{"formula": "c-elemental silicon", "case": "Ga_Si-Se_Si complex, charge 0, spin 1/2, about C3v symmetry, nucleus: Se with 3 Si at 2.49 Å and 1 Ga at 2.63 Å, part of the defect, 2.49 Å from the atom with the most spin", "xc": "HSE06 hybrid DFT", "remark": "probably depends on the cell's size; the isotropic part lacks core polarization; in a test radical the isotropic part was over 25% off the all-electron value", "isotropic ⁷⁷Se hyperfine coupling constant [MHz]": 1311, "⁷⁷Se dipolar hyperfine constant T (A∥ = A_iso + 2T) [MHz]": 15.1}